Computed values

[PBE0-D3(BJ)//ωB97X-D3(BJ)] InCl3 + AlH(CH3)2 → InHCl2 + Al(CH3)2Cl (gas-phase ligand exchange) (remark: not checked against measurements): reaction enthalpy at 298 K = -85.1 kJ/mol
[r²SCAN-D4//ωB97X-D3(BJ) (ωB97X-V for some structures)] gas-phase ligand exchange Ru(Me-amd)2(CO)2 + Al(CH3)3 → Ru(Me-amd)(CH3)(CO)2 + Al(Me-amd)(CH3)2, Me-amd: N,N'-dimethylacetamidinate (remark: not checked against measurements): reaction enthalpy at 298 K = -69.4 kJ/mol
[RPBE//PBE0-D3(BJ)] gas-phase reaction Al(CH3)2Br → Al(CH2)Br + CH4 (remark: not checked against measurements): reaction enthalpy at 298 K = 249.9 kJ/mol
[PW6B95-D3(BJ)//ωB97X-D3(BJ)] the gas-phase insertion SiH(CH3)3 + SiHCl → CH3Si(CH3)2SiH2Cl: reaction enthalpy at 298 K = -187.6 kJ/mol
[ωB97M(2)//PBE0-D3(BJ)] the gas-phase reaction Zr(NHMe)(OMe)3 → ZrH(OMe)3 + HN=CH2 (remark: not checked against measurements): reaction enthalpy at 298 K = 195.7 kJ/mol
[ωB97M(2)//PBE0-D3(BJ)] the gas-phase reaction Co(iPr-amd)2 → Co(CH3CH(CH3)NC(CH3)NCHCH3)(iPr-amd) + CH3, iPr-amd: N,N'-diisopropylacetamidinate (remark: not checked against measurements; a ground state's spin is unsure): reaction enthalpy at 298 K = 293.6 kJ/mol
[rev-vdW-DF2//PBE0-D3(BJ)] gas-phase reaction Al(CH3O)(CH3)2 → Al(CH3O) + C2H6 (remark: not checked against measurements): reaction enthalpy at 298 K = 90.5 kJ/mol
[ωB97M(2)//PBE0-D3(BJ)] gas-phase reaction Pt(MeCp)Me3 + SiH4 → Pt(MeCp)HMe2 + SiH3Me (remark: not checked against measurements): reaction enthalpy at 298 K = -49.5 kJ/mol
[r²SCAN-D4//ωB97X-D3(BJ)] homogeneous gas-phase protolytic reaction between IrH(CO)4 and HCOOH producing Ir(HCOO)(CO)4 and H2 (remark: the same calculation in ωB97M-V missed its lab check on transition metals' reaction enthalpies): reaction enthalpy at 298 K = 44.6 kJ/mol
[r²SCAN-D4//PBE0-D3(BJ)] gas-phase reaction Al(Me-amd)(CH3)2 → AlH(CH3)2 + CH3NC(CH3)NCH2, Me-amd: N,N'-dimethylacetamidinate (remark: the same calculation in ωB97M-V missed its lab check): reaction enthalpy at 298 K = 326.3 kJ/mol
[rev-vdW-DF2//PBE0-D3(BJ)] gas-phase reaction Zr(CH3)2Cp2 → Zr(CH3)Cp2 + CH3 (remark: not checked against measurements): reaction enthalpy at 298 K = 261.2 kJ/mol
[PW6B95-D3(BJ)//ωB97X-D3(BJ)] the gas-phase reaction Mo(CO)5 + HOSiH2OSiH2OH → MoH(OSiH2OSiH2OH)(CO)5, second reactant: a molecular model of a pair of neighbouring silanols; surface modeled: silica (remark: not checked against measurements; the product's new H bridges the metal and a ligand's carbon): reaction enthalpy at 298 K = 22.7 kJ/mol